First-principles data

PBE gives W-site Sb in 2H-WSe<sub>2</sub> (1 in 8) (remark: doubtful: it includes the strain energy of another functional's geometry) a substitutional energy of 4.53 eV.
PBEsol gives Ca-site Ta in orthorhombic CaMgSi [Pnma] (1 in 8) (remark: doubtful) a substitutional energy of 2.80 eV.